First-principles data

Compound	System	Method	Activation energy from the adsorbed reactant [eV]	E_a,rev (from separately adsorbed products) [eV]
the reaction NH3* → NH2* + H* on Ir(111) precovered with 1.9 acac per nm²	1.61 nm² cell, acac: acetylacetonate	RPBE//rev-vdW-DF2	1.35	0.95